* ScNiGe (P-62m): DFT (r2SCAN) crystallographic density D<sub>x</sub> 6.380 g cm⁻³, average nearest-neighbor distance ⟨d<sub>NN</sub>⟩ 2.560 Å, lattice constant a 6.358 Å, cell parameter along the c axis 3.931 Å, mean bond length between the Ni site and its 12 nearest neighbours 2.769 Å
* Hg2SeTe (P3m1), on the lattice of Cd2SeTe: r2SCAN+rVV10 theoretical VBM–CBM gap 0.00 eV